Computed values

compound  space group  case  functional  result
BaCaSi  Pnma, #62  gap: own, wavelength: 589, thickness: 500  r2SCAN with independent particles and LAK's gap, where absorption reaches 1 per μm  photon energy at which absorption reaches 1 per μm 0.63 eV
Zn2VO3(IO4)  Pc, #7  -  r2SCAN  density 4.90 g/cm³; energy above competing phases -7 meV/atom; cohesive energy 4.15 eV/atom